DFT results

We ran PBEsol on Ba2LaTaO6 in P2_1/c ([001]–[010] shear strain: +6.75%) and found that its hole eff. mass (directional harmonic avg.) is 2.053 m_0, its E_strain is 8.252 meV/atom and its shear stress component is 2.772 GPa.